hexagonal ZrN [P6$_3$/mmc]
functional: LAK
mean density of states in a window of roughly ±0.4 eV centred on E$_F$: 0.287 states/eV per atom

hexagonal NbS$_2$ [P6$_3$/mmc], 2D sheet, N = 5 layers
functional: DFT-LDA
mean density of states in a window of roughly ±0.2 eV centred on E$_F$: 0.854 states/eV per atom

TiCdBr$_6$, 2D sheet
functional: GGA-PBE
electron affinity: 5.60 eV

monoclinic Al$_4$Li$_5$ [C2/m], lead dopant on an aluminum site (next to 3 Al and 11 Li), substitution level 1/32
functional: GGA-PBE
mean density of states in a window of roughly ±0.4 eV centred on E$_F$: 0.164 states/eV per atom

cubic ordered ZnSe$_{0.25}$S$_{0.75}$ [P$\bar{4}$3m], gallium dopant on a zinc site, substitution level 1/16
functional: HSE
theoretical width of the largest electronic gap close to E$_F$: 1.996 eV
theoretical energy gap between occupied and unoccupied states: 0.218 eV
total spin moment per cell: 1 Bohr magnetons
largest local magnetic moment (spin contribution): 0.218 Bohr magnetons

orthorhombic Au$_2$O$_3$ (010) surface [Fdd2], 6.4 Å thick film
functional: GGA-PBEsol
electron affinity: 6.42 eV

rhombohedral LiSbTe$_2$ (11$\bar{2}$0) surface [R$\bar{3}$m], 8.5 Å thick film
functional: PBE+D3(BJ)
VBM depth below vacuum: 4.49 eV

HfTiGe2Si2 [F222], (110) surface, 8.7 Å film
functional: r²SCAN+SOC
remark: doubtful: it includes the strain energy of another functional's geometry
γ$_{surf}$: 1.91 J/m2

rhombohedral SnHgCO [R3m]
functional: GGA-PBE
lowest zone-centre optic mode frequency (negative when imaginary): 33.46 cm⁻¹

cubic PbSnMg$_4$O$_8$ [F$\bar{4}$3m]
functional: GGA-PBE
transverse acoustic velocity v$_T$ in polycrystalline form: 3.291 km/s
θ$_D$^el: 478.8 K

WZ AlAs (10$\bar{1}$0) surface, 10.4 Å thick film
functional: HSE06@PBE
electron affinity: 3.52 eV
measured: AlAs (F-43m): electron affinity = 3.5 eV (approximate value)

rhombohedral ordered Ge$_{1.5}$Si$_{1.5}$C [R3m], neutral antisite silicon on the germanium sublattice (next to 4 Si), 32-atom supercell
functional: DFT-LDA
mean density of states in a window of roughly ±0.4 eV centred on E$_F$: 0.166 states/eV per atom